| formula | space group | case | theory | static permittivity, as AMSET was given it | polar phonon's effective energy [meV] |
|---|---|---|---|---|---|
| K2TlTaTe4 | I-42m, no. 121 | temperature: 300, carriers: holes, doping: 19 | phonons at Γ and the response to a field (r2SCAN+rVV10) | 12.1 | 11 |